Simulation summary

Q: What does transition-state theory on ωB97M-V//r2SCAN+rVV10 give for the reaction O-H* + HfCp(OMe)3 → O-Hf(C5H5)(OMe)2* + MeOH (HfCp(OMe)3 = (cyclopentadienyl)trimethoxohafnium) at a full inhibitor layer of aniline (bound by aniline + OH* → C6H6N* + H2O; 4.2 per nm²), less one molecule per cell, on amorphous HfO2 with 6.7 OH per nm² (1.19 nm² cell, gas at 10 Pa) (remark: not checked against measurements; from a constrained structure, not a true saddle; one patch of a glass that a learned potential made; the top may be a constrained point on the way into the layer; with estimated vibrations)?
A: The Arrhenius activation energy of the reaction from the adsorbed state (250 °C) is 0.67 eV, the log10 of the rate constant of the reaction from the adsorbed state in s⁻¹ (250 °C) is 5.6, the log10 of the reverse rate constant in s⁻¹ (250 °C) is 3.0 and the log10 of the reaction probability per collision (250 °C) is -2.9.

Q: What does transition-state theory on r2SCAN+rVV10 give for the reaction HfCp2Me2 → C12H15Hf* + H* (by C-H scission; HfCp2Me2 = bis(cyclopentadienyl)dimethylhafnium) on clean (111) surface of copper (0.88 nm² periodic slab, gas held at 10 Pa) (remark: this method missed its lab check on sticking probabilities)?
A: The Arrhenius activation energy of the reaction from the adsorbed state (250 °C) is 1.02 eV, the log10 of the prefactor of the reaction from the adsorbed state in s⁻¹ (250 °C) is 12.9, the log10 of the rate constant of the reaction from the adsorbed state in s⁻¹ (250 °C) is 3.1, the log10 of the reverse rate constant in s⁻¹ (250 °C) is 3.2 and the log10 of the reaction probability per collision (250 °C) is -6.0.